Calculated properties

r2SCAN+rVV10 gives tetrakis(tert-butoxo)hafnium adsorbed on bare TiN(100) slab (1.78 nm² periodic slab model) a shortest Hf–N distance between the molecule and the surface (Hf in the molecule, N in the surface) of 1.99 Å, a shortest O–Ti distance between the molecule and the surface (O in the molecule, Ti in the surface) of 2.23 Å, a maximum adsorption-induced Hf–O bond stretching in the molecule of 9 % and a net Bader charge on the adsorbed molecule of -0.59 e.